Calculated properties

crystal & symmetry & case & functional & result \\
\hline
MgSc$_3$B$_4$N$_2$ & R$\bar{3}$m & - & r2SCAN & net magnetic moment 0.0 μB per atom \\
SnGe5Si4 & I-4 & temperature: 300 & HSE06 & lattice thermal conductivity in its best direction at 300 K by the Boltzmann equation in HSE06 40.00 W/(m K); mean lattice thermal conductivity with one isotope of each element at 300 K by the Boltzmann equation in HSE06 46.94 W/(m K); share of the heat-carrying phonons' scattering that is by four-phonon collisions at 300 K by the Boltzmann equation in HSE06 7.4 %; free path beyond which half of the heat is carried at 300 K by the Boltzmann equation in HSE06 674.2 nm; lattice thermal conductivity along a at 300 K by the Boltzmann equation in HSE06 40.00 W/(m K); lattice thermal conductivity along b at 300 K by the Boltzmann equation in HSE06 40.00 W/(m K) \\
(PH2F2)(BF4) & P1 & - & r2SCAN+rVV10 & density 2.37 g/cm³; energy above competing phases 33 meV/atom; cohesive energy 4.23 eV/atom \\
Po$_2$Te$_3$ & P3$_1$21 & (11$\bar{2}$0) surface plane & PBEsol & surface energy 0.3 J/m² \\
WNb$_3$ & Immm & (015) surface plane & r2SCAN & surface energy 2.7 J/m² \\
PtSi$_2$ & Fm$\bar{3}$m & - & r2SCAN & volume 16 Å³ per atom \\
Te2SO7 & Pmn21 & - & r2SCAN+D4 & net magnetic moment 0.0 μB per atom \\
Zn$_3$Ir$_3$TiHf$_2$ & Cmcm & (131) surface plane & r2SCAN & surface energy 1.9 J/m² \\
MgCu3 & P63/mmc & - & r2SCAN & density 6.87 g/cm³; energy above competing phases 57 meV/atom; cohesive energy 3.39 eV/atom; states at Fermi level 0.25 per eV per atom \\
CaSrGe$_3$ & Pnma & - & PBEsol & density 4.82 g/cm³; energy above competing phases 98 meV/atom; states at Fermi level 0.43 per eV per atom \\
Bi$_2$PbBa$_4$ & I$\bar{4}$2d & - & r2SCAN & density 6.33 g/cm³; energy above competing phases 82 meV/atom; cohesive energy 3.20 eV/atom; states at Fermi level 0.22 per eV per atom \\
NbTeS$_4$ & P2$_1$/c & - & r2SCAN & width of the hyperbolic range of photon energy 1.77 eV; chroma C* 14; lightness L* 58; redness a* 13; yellowness b* 4; least plasma energy over polarisations 0.42 eV \\